First-principles data

With PBEsol on HSE06 geometries, we obtain for Cl on O's site next to Si on Al's site in α-Al2O3 (R-3c) (charge -1, spin 1/2, about C1 symmetry, nucleus: Cl with 3 Al at 2.13 to 2.22 Å, part of the defect, 2.71 Å from the atom with the most spin) a Voronoi atomic spin population ρ of 0.074 electrons.
Calculations on substitutional Ti on the Al site next to substitutional Li on the Al site (Ti_Al–Li_Al) in wurtzite aluminum nitride (#186) (charge -2, spin 1/2, about Cs symmetry, nucleus: Ti with 4 N at 1.86 to 2.16 Å, part of the defect and with the most spin) with PBEsol on HSE06 geometries yield a Voronoi atomic spin population ρ of 0.794 electrons.
With r²SCAN on HSE06 geometries, we obtain for substitutional Ca on the Y site next to substitutional Al on the Y site (Ca_Y–Al_Y) in cubic yttrium(III) oxide (charge 0, spin 1/2, on the Y site with 6 O at a mean 2.28 Å and the Y site with 6 O at a mean 2.28 Å, about C1 symmetry, nucleus: Y with 6 O at 2.22 to 2.40 Å, 2.22 Å from the atom with the most spin) (remark: a lower, rearranged state exists) a Voronoi atomic spin population ρ of -0.014 electrons.
With r²SCAN on HSE06 geometries, we obtain for substitutional Lu on the Hf site next to substitutional F on the O site (Lu_Hf–F_O) in baddeleyite-type hafnium dioxide (charge +1, spin 1/2, on the O site with 3 Hf at a mean 2.08 Å, about C1 symmetry, nucleus: F with 2 Hf at 2.11 to 2.27 Å and 1 Lu at 2.22 Å, part of the defect, 2.8 Å from the atom with the most spin) a Voronoi atomic spin population ρ of 0.000 electrons.
Calculations on substitutional S on the O site next to substitutional N on the O site (S_O–N_O) in monoclinic gallia (charge 0, spin 1/2, on the O site with 3 Ga at a mean 1.91 Å and the O site with 3 Ga at a mean 1.87 Å, about C1 symmetry, nucleus: Ga with 4 O at 1.83 to 1.86 Å, 3.29 Å from the atom with the most spin) with DD-PBE0 on HSE06 geometries (remark: this charge is never the stable one) yield a Voronoi atomic spin population ρ of -0.001 electrons.
With HSE06 hybrid DFT, we obtain for substitutional S on the O site next to substitutional Hf on the Si site (S_O–Hf_Si) in α-quartz silicon dioxide (#154) (charge +3, spin 1/2, about C1 symmetry, nucleus: Si with 3 O at 1.59 Å and 1 S at 2.34 Å, 2.34 Å from the atom with the most spin) a Voronoi atomic spin population ρ of 0.000 electrons, a N_s↑ − N_s↓ in the atom's PAW sphere of -0.002 electrons and a l = 1 component of the spin population in the atom's PAW sphere of -0.004 electrons.
Calculations on substitutional Ag on the Mg site (Ag_Mg) in magnesia (#225) (charge +2, spin 1/2, about D4h symmetry, nucleus: Mg with 6 O at 2.05 to 2.17 Å, 3.03 Å from the atom with the most spin, mean of 8 alike) with r²SCAN on HSE06 geometries yield a Voronoi atomic spin population ρ of -0.002 electrons.
Calculations on a lattice vacancy next to S at a substitutional site (V_Ge–S_Ge) in diamond-cubic germanium (at the measured lattice, charge +1, spin 1/2, about Cs symmetry, nucleus: Ge with 4 Ge at 2.45 to 2.46 Å, 4.16 Å from the atom with the most spin) with PBEsol on HSE06 geometries (remark: probably depends on the cell's size; sensitive to the k-mesh) yield a Voronoi atomic spin population ρ of 0.028 electrons.
Calculations on Pt on Si's site next to Zn on Si's site in diamond cubic Si (Fd-3m) (charge -1, spin 1/2, about Cs symmetry, nucleus: Si with 1 Pt at 2.32 Å and 3 Si at 2.35 to 2.39 Å, 2.32 Å from the atom with the most spin, mean of 2 alike) with DD-PBE0 on HSE06 geometries (remark: sensitive to the k-mesh) yield a Voronoi atomic spin population ρ of 0.057 electrons.
Calculations on substitutional vanadium on the Si site next to substitutional P on the Si site in 4H-silicon carbide (4H polytype, charge 0, spin 1, on the quasi-cubic site of Si and the quasi-cubic site of Si, about C1 symmetry, nucleus: Si with 4 C at 1.85 to 1.90 Å, 3.04 Å from the atom with the most spin) with DD-PBE0 on HSE06 geometries yield a Voronoi atomic spin population ρ of 0.008 electrons.
With DD-PBE0 on HSE06 geometries, we obtain for substitutional Zn on the Sn site next to substitutional N on the O site (Zn_Sn–N_O) in rutile stannic oxide (#136) (charge 0, spin 1/2, about C1 symmetry, nucleus: Sn with 6 O at 2.02 to 2.27 Å, 3.12 Å from the atom with the most spin) a Voronoi atomic spin population ρ of 0.011 electrons.
With DD-PBE0 on HSE06 geometries, we obtain for Pd at a substitutional site (Pd_C) in diamond (carbon) (charge -2, spin 1, about C3v symmetry, nucleus: Pd with 12 C at 1.88 to 2.56 Å, part of the defect and with the most spin) a Voronoi atomic spin population ρ of 0.624 electrons.
With PBEsol on HSE06 geometries, we obtain for F on O's site next to W on Hf's site in HfZrO4 (Pc) (polar orthorhombic phase, Hf and Zr in alternate (001) planes, charge +1, spin 1, on the O site with 2 Hf and 1 Zr at a mean 2.11 Å, about C1 symmetry, nucleus: Hf with 7 O at 2.03 to 2.24 Å, 3.42 Å from the atom with the most spin) a Voronoi atomic spin population ρ of 0.006 electrons.
Calculations on Rh at an interstitial site (Rh_i) in beta-silicon nitride (charge +2, spin 1/2, about Ci symmetry, nucleus: Rh with 6 N at 2.29 to 2.49 Å, part of the defect and with the most spin) with DD-PBE0 on HSE06 geometries yield a Voronoi atomic spin population ρ of 0.783 electrons.
Calculations on substitutional Mg on the Ga site next to substitutional Mg on the Ga site (Mg_Ga–Mg_Ga) in zinc-blende gallium(III) phosphide (#216) (charge -1, spin 1/2, about C2v symmetry, nucleus: P with 3 Ga at 2.33 to 2.35 Å and 1 Mg at 2.48 Å, 3.89 Å from the atom with the most spin, mean of 2 alike) with HSE06 hybrid DFT (remark: probably depends on the cell's size) yield a Voronoi atomic spin population ρ of 0.092 electrons, a N_s↑ − N_s↓ in the atom's PAW sphere of 0.003 electrons and a l = 1 component of the spin population in the atom's PAW sphere of 0.056 electrons.
With HSE06 hybrid DFT, we obtain for Ni on Zr's site in monoclinic ZrO2 (P21/c) (charge 0, spin 1, about C1 symmetry, nucleus: Ni with 6 O at 1.86 to 2.18 Å, part of the defect and with the most spin) (remark: a lower, rearranged state exists) a Voronoi atomic spin population ρ of 1.025 electrons, a N_s↑ − N_s↓ in the atom's PAW sphere of 0.008 electrons, a l = 1 component of the spin population in the atom's PAW sphere of 0.002 electrons and an integrated d spin density inside the atomic PAW sphere of 1.005 electrons.
With r²SCAN on HSE06 geometries, we obtain for substitutional Mn on the Hf site (Mn_Hf) in zircon-type hafnium orthosilicate (charge +2, spin 5/2, about Cs symmetry, nucleus: O with 1 Si at 1.66 Å, 1 Mn at 1.85 Å and 1 Hf at 2.21 Å, 1.85 Å from the atom with the most spin) a Voronoi atomic spin population ρ of -0.013 electrons.
With r²SCAN on HSE06 geometries, we obtain for Al on Ge's site next to F on O's site in α-quartz GeO2 (P3121) (charge +1, spin 1/2, about C1 symmetry, nucleus: F with 1 Al at 1.77 Å and 1 Ge at 1.88 Å, part of the defect, 2.87 Å from the atom with the most spin) (remark: HSE06, which gave the structure, may spread the hole too far) a Voronoi atomic spin population ρ of -0.001 electrons.
Calculations on substitutional Tc on the Ti site (Tc_Ti) in rutile titania (charge 0, spin 3/2, about D2h symmetry, nucleus: Ti with 6 O at 1.93 to 2.00 Å, 2.98 Å from the atom with the most spin, mean of 2 alike) with PBEsol on HSE06 geometries yield a Voronoi atomic spin population ρ of 0.027 electrons.
With HSE06 hybrid DFT, we obtain for F at an interstitial site next to substitutional Li on the Zn site (F_i–Li_Zn) in IGZO (#10) (Ga and Zn ordered in rows, charge -1, spin 1/2, about C1 symmetry, nucleus: In with 6 O at 2.14 to 2.23 Å, 5.04 Å from the atom with the most spin) a Voronoi atomic spin population ρ of 0.000 electrons.
With HSE06 hybrid DFT, we obtain for substitutional Y on the La site next to substitutional Al on the La site (Y_La–Al_La) in hexagonal lanthanum(III) oxide (charge +1, spin 1/2, about C1 symmetry, nucleus: Y with 7 O at 2.25 to 2.61 Å, part of the defect, 2.47 Å from the atom with the most spin) (remark: a lower, rearranged state exists) a Voronoi atomic spin population ρ of -0.009 electrons, a N_s↑ − N_s↓ in the atom's PAW sphere of -0.002 electrons, a l = 1 component of the spin population in the atom's PAW sphere of -0.005 electrons and an integrated d spin density inside the atomic PAW sphere of -0.009 electrons.
Calculations on a P antisite on the In site next to a P antisite on the In site (P_In–P_In) in ZB indium(III) phosphide (charge -1, spin 1/2, about C1 symmetry, nucleus: In with 4 P at 2.55 to 2.58 Å, 3.83 Å from the atom with the most spin) with HSE06 hybrid DFT (remark: this charge is never the stable one) yield a Voronoi atomic spin population ρ of 0.020 electrons, a N_s↑ − N_s↓ in the atom's PAW sphere of 0.007 electrons, a l = 1 component of the spin population in the atom's PAW sphere of 0.007 electrons and an integrated d spin density inside the atomic PAW sphere of 0.004 electrons.
Calculations on substitutional La on the Zr site next to substitutional La on the Zr site (La_Zr–La_Zr) in zircon-type ZrSiO4 (charge +2, spin 2, about C2 symmetry, nucleus: La with 8 O at 2.30 to 2.73 Å, part of the defect, 4.85 Å from the atom with the most spin, mean of 2 alike) with r²SCAN on HSE06 geometries (remark: the defect's images may have set the spin's place) yield a Voronoi atomic spin population ρ of 0.013 electrons.
Calculations on a N-site vacancy next to substitutional Cd on the Ga site (V_N–Cd_Ga) in wurtzite gallium(III) nitride (charge +1, spin 1/2, about Cs symmetry, nucleus: Cd with 3 N at 2.17 to 2.18 Å, part of the defect and with the most spin) with r²SCAN on HSE06 geometries (remark: this charge is never the stable one) yield a Voronoi atomic spin population ρ of 0.161 electrons.